| Compound | Space group | Functional | Remark | Excess enthalpy over a mechanical mixture of C2/m Rb2PdHg2Cl8 and C2/m Rb2PdCd2Cl8 [meV atom⁻¹] |
|---|---|---|---|---|
| monoclinic CdCl8HgPdRb2 | Cm, #8 | PBEsol | doubtful: the cell and its end members may not have kept one structure | 4.458 |